Computed values

reaction Ru(PhEt)(chd)(g) → Ru(s) + cyclo[C(CHCH2)CHCHCHCHCH](g) + C6H6(g) + 2 H2(g), PhEt: ethylbenzene, chd: 1,3-cyclohexadiene; RPBE//rev-vdW-DF2 (remark: this method missed its lab check, putting depositions too far uphill); reaction energy (electronic): -0.06 eV; Δ_rG at 200 °C, p_i = 1 bar for every gas: -2.60 eV; Δ_rG at 300 °C, p_i = 1 bar for every gas: -3.04 eV; Δ_rG at 400 °C, p_i = 1 bar for every gas: -3.48 eV
reaction Zn(C2H5)2(g) + MoO2Cl2(g) → Mo(s) + ZnCl2(g) + C2H6(g) + 2 CO(g) + 2 H2(g); r²SCAN+rVV10//rev-vdW-DF2 (remark: this method missed its lab check, putting depositions too far uphill); reaction energy (electronic): 2.31 eV; Δ_rG at 200 °C, p_i = 1 bar for every gas: -0.57 eV; Δ_rG at 300 °C, p_i = 1 bar for every gas: -1.07 eV; Δ_rG at 400 °C, p_i = 1 bar for every gas: -1.57 eV
the reaction Cu(hfac)(vtms)(g) + 3 Al(CH3)3(g) → CuAl2(s) + Al(hfac)(CH3)2(g) + vtms(g) + 7/8 CH3CCH(g) + 35/8 CH4(g), hfac: hexafluoroacetylacetonate, vtms: vinyltrimethylsilane, SiC5H12; r²SCAN+rVV10//rev-vdW-DF2 (remark: this method missed its lab check, putting depositions too far uphill); reaction energy (electronic): -2.96 eV; Δ_rG at 200 °C, p_i = 1 bar for every gas: -4.34 eV; Δ_rG at 300 °C, p_i = 1 bar for every gas: -4.62 eV; Δ_rG at 400 °C, p_i = 1 bar for every gas: -4.90 eV
reaction Rh(acac)3(g) + 1/2 (CH3)3CNH2(g) → Rh(s) + 3 Hacac(g) + 1/2 CH3CCH(g) + 1/2 HCN(g), Hacac: acetylacetone (enol), acac: acetylacetonate; r²SCAN+rVV10//rev-vdW-DF2 (remark: this method missed its lab check, putting depositions too far uphill); reaction energy (electronic): 2.41 eV; Δ_rG at 200 °C, p_i = 1 bar for every gas: -0.05 eV; Δ_rG at 300 °C, p_i = 1 bar for every gas: -0.50 eV; Δ_rG at 400 °C, p_i = 1 bar for every gas: -0.95 eV
the reaction Ir(acac)3(g) + 24 H2O(g) → Ir(s) + 15 CO2(g) + 69/2 H2(g), acac: acetylacetonate; RPBE//rev-vdW-DF2 (remark: this method missed its lab check, putting depositions too far uphill); reaction energy (electronic): 10.07 eV; Δ_rG at 200 °C, p_i = 1 bar for every gas: -9.45 eV; Δ_rG at 300 °C, p_i = 1 bar for every gas: -12.19 eV; Δ_rG at 400 °C, p_i = 1 bar for every gas: -15.03 eV
reaction Ni(CH2CHCH2)Cp(g) + 6 SiH2I2(g) → NiSi2(s) + CpH(g) + 4 SiHI3(g) + CH3CHCH2(g) + 3 H2(g); optB88-vdW//rev-vdW-DF2 (remark: this method missed its lab check, putting depositions too far uphill); reaction energy (electronic): -2.21 eV; Δ_rG at 200 °C, p_i = 1 bar for every gas: -3.05 eV; Δ_rG at 300 °C, p_i = 1 bar for every gas: -3.23 eV; Δ_rG at 400 °C, p_i = 1 bar for every gas: -3.42 eV